| Crystal | Space group | expt. | Method | Remark | Formation energy [eV per atom] |
|---|---|---|---|---|---|
| Ga₂PtMg₆ | P6̄2m | - | PET-OMat-S (machine-learned potential) | - | -0.34 |
| ZnAuSrSi₂ | I4̄m2 | - | DFT (LDA) | doubtful: it includes the strain energy of another functional's geometry | -0.50 |
| InBa₄O | I4₁/a | - | mBEEF | doubtful: it includes the strain energy of another functional's geometry | -1.10 |
| ordered CsZn₁.₅Cd₂.₅PAs₂ | Fmm2 | - | WC | doubtful: it includes the strain energy of another functional's geometry | -0.24 |
| MoNbSi | P6̄2m | - | PET-OMat-S (machine-learned potential) | - | -0.53 |
| AlAg₇ | I4/mmm | - | DFT (LDA) | doubtful: it includes the strain energy of another functional's geometry | -0.04 |
| ordered Ba₀.₂₅Sr₀.₇₅LaNSe | P1 | - | SOGGA | doubtful: it includes the strain energy of another functional's geometry | -1.55 |
| ordered Ru₂Si₁.₅Ge₁.₅ | C222 | - | DFT (PBEsol) | - | -0.51 |
| Ir₂W₃NbTa₄ | Amm2 | - | DFT (r2SCAN) | - | -0.28 |
| In₂IrSr | Cmcm | - | DFT (r2SCAN) | - | -0.52 |
| ordered ZrRhSb₀.₇₅As₀.₂₅ | P4̄3m | - | DFT (LDA) | doubtful: it includes the strain energy of another functional's geometry | -1.03 |
| CuP₂ | P2₁/c | formation enthalpy = -121 kJ/mol (298.15 K) | PBEsol+D3(BJ) | doubtful: it includes the strain energy of another functional's geometry | -0.11 |
| Ga₂In₃MgO₈ | Imm2 | - | SevenNet-0 (machine-learned potential) | - | -1.76 |
| Ir₄In₃YO₁₄ | R3̄m | - | DFT (PBEsol) | - | -1.44 |
| ordered Cs₀.₅Rb₀.₅S | Imm2 | - | DFT (PBEsol) | - | -0.97 |
| ordered ScBiTe₀.₇₅Se₀.₂₅ | I4mm | - | DFT (PBEsol) | - | -0.80 |